DFT results

Crystal  Space group  Functional  Remark  ΔH_f [eV/atom]  measured
TiNbMo2  No. 225  r2SCAN+rVV10  -  -0.07  -
TiSiC2  No. 156  PBE  -  -0.17  -
Ga4Sb3N  No. 215  SevenNet-l3i5 (machine-learned potential)  -  0.07  -
Li2MnF6 (lithium hexafluoromanganate(IV))  No. 163  r2SCAN  doubtful: it includes the strain energy of another functional's geometry  -2.94  -
tetragonal rutile vanadium dioxide  -  r2SCAN  doubtful: it includes the strain energy of another functional's geometry  -2.66  formation enthalpy -713 kJ/mol (tetragonal)
AlB5P6  No. 189  PET-OMAD-S (machine-learned potential)  doubtful: it includes the strain energy of another functional's geometry  0.14  -
ordered W0.5Mo0.5SSe  No. 156  TPSS  doubtful: it includes the strain energy of another functional's geometry  -0.70  -
Sn4S3SeTe4  P3m1  PBE+D3(BJ)  -  -0.23  -
ordered Mg0.1Cd0.1Zn0.8Se  No. 156  MACE-MPA-0 (machine-learned potential)  -  -0.76  -
Cd2MoC2  No. 44  MACE-MPA-0 (machine-learned potential)  -  0.90  -
ordered RuCl0.5Br2.5  No. 38  PBE  doubtful: it includes the strain energy of another functional's geometry  -0.43  -
Sn3Si5  R3m  PBE  -  0.14  -